Computed values

HSE06@PBE predicts that a sheet of In2Sb2STe5 (remark: doubtful) has an electron affinity of 4.7 eV.

r2SCAN predicts that Mn2NiSSe2 (P3m1) (remark: doubtful: it includes the strain energy of another functional's geometry) has a formation energy of -0.6 eV/atom.

PBEsol predicts that Cs3BrI2 (P4/mmm) (+1% biaxial strain in the (001) plane) has a lattice constant a of 4.466 Å, a lattice constant c of 13.23 Å, a density of 4.608 g/cm³, a mean distance to the nearest neighbour of 3.831 Å, a shortest distance from Br to its first shell of neighbours of 3.772 Å and a longest distance from Br to its first shell of neighbours of 3.772 Å.

HSE06 predicts that TiVS3Se (P3m1) has a largest spin moment on one atom of 1.172 μB.